Calculated properties

At the HSE06@PBE level, In3GaTe2SeS [Cm] shows a computed band gap of 0.9 eV.

At the MS2 level, HfSiO4 [Cmmm] shows a computed band gap of 2.0 eV. Measurements on HfSiO4 (amorphous) find a band gap of 6.0 eV.